Computed values

Within optB86b-vdW, Ni4CuAgAl6 in C2/m (remark: doubtful: it includes the strain energy of another functional's geometry) is found to have an energy of mixing from Ni2CuAl3 and Ni2AgAl3 in the Cmmm structure of 7.859 meV/atom.
HfTiMnPd in P4mm was studied in r2SCAN, where its formation energy equals -0.4 eV per atom.
Within PBEsol, B5N3PAs in Imm2 (+2.25% shear strain between [001] and [100]) is found to have a lowest optical phonon at the zone centre (negative if imaginary) of 164.0 cm⁻¹.
NbTaW2Si2 in Fmm2 was studied in r2SCAN, where its theoretical band gap equals 0.0 eV.
Within PET-OMAD-S (machine-learned potential), La2AsSe in R-3m is found to have a formation energy of -1.7 eV per atom.
Sb2O2Te in I4/mmm was studied in PBEsol, where its lowest optical phonon at the zone centre (negative if imaginary) equals -55.22 cm⁻¹.
Sr3AsIBr2 in P4/mmm was studied in LDA (remark: without LO-TO splitting), where its highest zone-center phonon equals 170 cm⁻¹.
Within HISS, NbPd2Pt in I4/mmm is found to have a density of states within about 0.4 eV of the Fermi level of 0.347 states/eV per atom and an energy of mixing from NbPd3 and NbPt3 in the I4/mmm structure of -3.909 meV/atom.
Within PBEsol, K2Na2SeTe in P4mm is found to have a lowest optical phonon at the zone centre (negative if imaginary) of 68.42 cm⁻¹, a mean electronic relative permittivity of 4.204 and a long-wavelength refractive index (mean over directions) of 2.050.
TlIn3H4Te4 in P1 was studied in rVV10, where its volume equals 29 Å³ per atom.
Within HSE06, HfMo2N in P4/nmm is found to have a density of states within about 0.2 eV of the Fermi level of 0.269 states/eV per atom.
Within HSE06, LiGeSb in P6_3mc is found to have a volume of 24 Å³ per atom.